Simulation summary

r2SCAN meta-GGA predicts that LaYPt4Sn2 (P-6m2) has an imaginary dielectric function ε2 (interband only) at 3 eV of 9.4 and an imaginary dielectric function ε2 (interband only) at 5 eV of 9.0.
r2SCAN meta-GGA predicts that STa2 (Pbcm, No. 57) has an imaginary dielectric function ε2 (interband only) at 0.5 eV of 36, an imaginary dielectric function ε2 (interband only) at 0.75 eV of 37, an imaginary dielectric function ε2 (interband only) at 1 eV of 29, an imaginary dielectric function ε2 (interband only) at 1.25 eV of 25, an imaginary dielectric function ε2 (interband only) at 1.5 eV of 26 and an imaginary dielectric function ε2 (interband only) at 2 eV of 24.
r2SCAN+rVV10 gives Te4Y3 (Pbam, No. 55) an imaginary dielectric function ε2 (interband only) at 3 eV of 8.8 and an imaginary dielectric function ε2 (interband only) at 5 eV of 7.3.
r2SCAN+U gives LaMnO3 (R-3c) an imaginary dielectric function ε2 (interband only) at 3 eV of 1.1 and an imaginary dielectric function ε2 (interband only) at 5 eV of 1.6.
r2SCAN meta-GGA gives Al10Nb (Fd-3m, No. 227) an imaginary dielectric function ε2 (interband only) at 0.5 eV of 76, an imaginary dielectric function ε2 (interband only) at 0.75 eV of 65, an imaginary dielectric function ε2 (interband only) at 1 eV of 68, an imaginary dielectric function ε2 (interband only) at 1.25 eV of 66, an imaginary dielectric function ε2 (interband only) at 1.5 eV of 50 and an imaginary dielectric function ε2 (interband only) at 2 eV of 33.
r2SCAN meta-GGA predicts that Ni5SbSi (P4/mmm, No. 123) has an imaginary dielectric function ε2 (interband only) at 0.5 eV of 54, an imaginary dielectric function ε2 (interband only) at 0.75 eV of 65, an imaginary dielectric function ε2 (interband only) at 1 eV of 50, an imaginary dielectric function ε2 (interband only) at 1.25 eV of 35, an imaginary dielectric function ε2 (interband only) at 1.5 eV of 28 and an imaginary dielectric function ε2 (interband only) at 2 eV of 15.
r2SCAN meta-GGA gives Sc3PdAl3Sn2 (P-62m) an imaginary dielectric function ε2 (interband only) at 0.5 eV of 23, an imaginary dielectric function ε2 (interband only) at 0.75 eV of 18, an imaginary dielectric function ε2 (interband only) at 1 eV of 24, an imaginary dielectric function ε2 (interband only) at 1.25 eV of 22, an imaginary dielectric function ε2 (interband only) at 1.5 eV of 24 and an imaginary dielectric function ε2 (interband only) at 2 eV of 22.
r2SCAN meta-GGA gives Mn3Ru4V (Pmmm, No. 47) an imaginary dielectric function ε2 (interband only) at 3 eV of 25 and an imaginary dielectric function ε2 (interband only) at 5 eV of 10.
r2SCAN meta-GGA gives AuIn2Ti3 (P4/mmm, No. 123) an imaginary dielectric function ε2 (interband only) at 0.5 eV of 32, an imaginary dielectric function ε2 (interband only) at 0.75 eV of 35, an imaginary dielectric function ε2 (interband only) at 1 eV of 36, an imaginary dielectric function ε2 (interband only) at 1.25 eV of 29, an imaginary dielectric function ε2 (interband only) at 1.5 eV of 24 and an imaginary dielectric function ε2 (interband only) at 2 eV of 15.
r2SCAN meta-GGA gives Au2COSc6 (Fm-3m, No. 225) an imaginary dielectric function ε2 (interband only) at 3 eV of 9.9 and an imaginary dielectric function ε2 (interband only) at 5 eV of 6.5.
r2SCAN meta-GGA gives Ge6Ni6Sc (P6/mmm, No. 191) an imaginary dielectric function ε2 (interband only) at 3 eV of 13 and an imaginary dielectric function ε2 (interband only) at 5 eV of 13.
r2SCAN meta-GGA gives Ag2RhZn5 (I4/mmm, No. 139) an imaginary dielectric function ε2 (interband only) at 3 eV of 12 and an imaginary dielectric function ε2 (interband only) at 5 eV of 7.1.
r2SCAN meta-GGA predicts that CaPd2Ga (P63/mmc) has an imaginary dielectric function ε2 (interband only) at 0.5 eV of 112, an imaginary dielectric function ε2 (interband only) at 0.75 eV of 27, an imaginary dielectric function ε2 (interband only) at 1 eV of 10, an imaginary dielectric function ε2 (interband only) at 1.25 eV of 5.4, an imaginary dielectric function ε2 (interband only) at 1.5 eV of 3.9 and an imaginary dielectric function ε2 (interband only) at 2 eV of 4.6.
r2SCAN+rVV10 predicts that BiSb (R-3m, No. 166) has an imaginary dielectric function ε2 (interband only) at 3 eV of 10 and an imaginary dielectric function ε2 (interband only) at 5 eV of 3.6.
r2SCAN meta-GGA gives Ca3Pd7Zn2 (R-3m, No. 166) an imaginary dielectric function ε2 (interband only) at 3 eV of 9.5 and an imaginary dielectric function ε2 (interband only) at 5 eV of 4.7.
r2SCAN meta-GGA predicts that BaPd3Pt2 (P6/mmm, No. 191) has an imaginary dielectric function ε2 (interband only) at 3 eV of 10 and an imaginary dielectric function ε2 (interband only) at 5 eV of 5.9.